formula & system & functional & remark & result \\
\hline
amorphous Ta2O5 with 4.7 OH per nm² & (cyclopentadienyl)trimethoxohafnium adsorbed, 1.27 nm² cell & r2SCAN+rVV10 & includes a rearrangement of the surface; one patch of a glass that a learned potential made; the slab has a lower form & shortest distance from the molecule's Hf to the surface's O 2.19 Å; shortest distance from the molecule's O to the surface's Ta 2.13 Å; shortest distance from the molecule's O to the surface's H 1.94 Å; elongation of the molecule's most stretched Hf-O bond on adsorption 13 %; net Bader charge of the adsorbed molecule 0.15 e \\
amorphous SiO$_2$ functionalized with 4.1 Si-CH$_3$ groups per square nanometer & HfCl4 adsorbed, surface cell area 1.45 nm² & r2SCAN+rVV10 & one patch of a glass that a learned potential made; the slab may have a lower form & shortest distance from the molecule's Hf to the surface's O 2.35 Å; elongation of the molecule's most stretched Hf-Cl bond on adsorption 4 %; net Bader charge of the adsorbed molecule -0.07 e \\
amorphous HfO$_2$ with 6.7 OH per 100 Å² of surface & tetrakis(tert-butoxo)hafnium adsorbed, surface cell area 2.39 nm² & r2SCAN+rVV10 & one patch of a glass that a learned potential made & shortest distance from the molecule's Hf to the surface's O 2.16 Å; shortest distance from the molecule's O to the surface's Hf 2.27 Å; shortest distance from the molecule's O to the surface's H 1.61 Å; elongation of the molecule's most stretched Hf-O bond on adsorption 17 %; net Bader charge of the adsorbed molecule 0.02 e \\
OH-terminated a-WO$_3$ (4.1 OH/nm²) as a model for tungsten native oxide & HfCl4 adsorbed, surface cell area 1.46 nm² & r2SCAN+rVV10 & one patch of a glass that a learned potential made & shortest distance from the molecule's Hf to the surface's O 2.19 Å; shortest distance from the molecule's Cl to the surface's H 1.98 Å; elongation of the molecule's most stretched Hf-Cl bond on adsorption 7 %; net Bader charge of the adsorbed molecule 0.00 e \\
amorphous MoO$_3$ with 4.1 × 10¹⁴ OH/cm² (model of Mo native oxide) & HfCl4 adsorbed, surface cell area 1.46 nm² & r2SCAN+rVV10 & one patch of a glass that a learned potential made & shortest distance from the molecule's Hf to the surface's O 2.16 Å; shortest distance from the molecule's Cl to the surface's Mo 2.93 Å; shortest distance from the molecule's Cl to the surface's H 2.47 Å; elongation of the molecule's most stretched Hf-Cl bond on adsorption 9 %; net Bader charge of the adsorbed molecule 0.03 e \\
hydroxylated m-ZrO$_2$($\bar{1}$11) surface (4.5 bridging OH/nm²) & tetrakis(tert-butoxo)hafnium adsorbed, surface cell area 1.33 nm² & r2SCAN+rVV10 & includes a rearrangement of the surface & shortest distance from the molecule's Hf to the surface's O 2.15 Å; shortest distance from the molecule's O to the surface's Zr 2.20 Å; shortest distance from the molecule's O to the surface's H 1.87 Å; elongation of the molecule's most stretched Hf-O bond on adsorption 19 %; net Bader charge of the adsorbed molecule -0.03 e \\
4H-SiC(0001), with one OH on each top Si atom & HfCl4 adsorbed, 0.98 nm² cell & r2SCAN+rVV10 & on the hexagonally stacked one of this polytype's two terraces & shortest distance from the molecule's Hf to the surface's O 2.23 Å; shortest distance from the molecule's Cl to the surface's H 2.14 Å; elongation of the molecule's most stretched Hf-Cl bond on adsorption 7 %; net Bader charge of the adsorbed molecule -0.02 e \\
TiN(111) terminated by a full O overlayer where the next N plane would sit, with one H per three O & HfI4 adsorbed, surface cell area 0.93 nm² & r2SCAN+rVV10 & - & shortest distance from the molecule's Hf to the surface's O 2.02 Å; elongation of the molecule's most stretched Hf-I bond on adsorption 6 %; net Bader charge of the adsorbed molecule 0.09 e \\